First-principles data

At the HSE06 ΔSCF on r2SCAN+rVV10 geometries level, an O atom (bonded to C) of intact adsorbed CO on a-InGaZnO$_{4}$ functionalized with OH at 6.9 groups/nm² (adsorbed at an areal density of 0.86/nm²) (remark: not checked against measurements; one small patch, and a learned potential made the glass; the surface is metastable, as it has a lower form; at best metastable, as a reacted form is lower; a bond of the surface opens) shows a core-level O 1s binding-energy shift (relative to O bonded to C in gaseous CO) of -6.31 eV.

According to r2SCAN+rVV10, iPrOH adsorbed on α-quartz SiO2(0001) with 9.7 geminal silanols per nm² (molecularly adsorbed at 0.70 per nm²) has a net Bader charge on the adsorbate of 0.04 e and a vacuum level shift on adsorption of -0.21 eV.